Computed values

Cs2(IO3)I (space group R3m); r2SCAN+rVV10; volume 29.6 Å³ per atom
cubic Pt4BaRb (space group F-43m); DFT (PBE); volume 21.3 Å³ per atom
cubic InNi4Ca (space group F-43m); DFT (r2SCAN); volume 14.2 Å³ per atom
tetragonal Fe2YGe2 (space group I4/mmm); DFT (r2SCAN); volume 16.7 Å³ per atom